First-principles data

compound	symmetry	system	theory	remark	result
Sr3SnSe4 (strontium tin selenide)	Pm-3m, no. 221	-	PBEsol	doubtful: the cell and its end members may not have kept one structure	energy of mixing ΔE_mix (reference states: SnSe and SrSe, both in space group Fm-3m) 14.86 meV/atom
intermetallic Mg4Nb2Pd3Au3	I4/mmm, no. 139	-	r2SCAN-L	doubtful: the cell and its end members may not have kept one structure	energy of mixing ΔE_mix (reference states: Mg2NbPd3 and Mg2NbAu3, both in space group P4/mmm) 6.435 meV/atom
intermetallic Zn2Al	P-3m1, no. 164	-	WC	doubtful: the k-mesh, or the interpolation on it, may be too coarse	electronic DOS in a window of about ±0.2 eV centered on the Fermi energy 0.229 states/eV per atom
SnSb2Te4	R-3m, no. 166	(0001) biaxial strain, ε = -1.2%	HISS	-	calculated direct gap Eg,dir 0.644 eV
ZrSi2C3	Pmm2, no. 25	-	r2SCAN	-	enthalpy of formation -0.12 eV atom⁻¹
ScIr3B2 (scandium iridium boride)	P6/mmm, no. 191	-	r2SCAN	-	theoretical density 13.86 g/cm^3; mean nearest-neighbor separation 2.283 Å; a-axis length 5.539 Å; unit-cell parameter c 2.902 Å; average distance from the Sc site to its 20 nearest neighbors 3.125 Å
intermetallic Ca2Zn2In	Immm, no. 71	-	PET-MAD-S 1.6 (machine-learned potential)	-	lowest q = 0 optical phonon frequency ν_opt (minus sign if imaginary) 82.10 cm⁻¹
SiTe2	Ibam, no. 72	-	HSE06+D3(BJ)	-	calculated direct gap Eg,dir 0.657 eV